{"compound": "indium(I) selenide", "space_group": "C2/m", "system": "under an applied pressure of 4 GPa", "method": "hybrid DFT (HSE06)", "remark": "doubtful: it includes the strain energy of another functional's geometry", "enthalpy difference with respect to the Pnnm structure [meV/atom]": -65.73}